* Bi$_2$In$_6$SbTe$_2$Se (space group Cm): r²SCAN (remark: doubtful: the cell and its end members may not have kept one structure) energy of mixing from In6Sb3Te2Se and In6Bi3Te2Se in the C2/m structure -0.472 meV/atom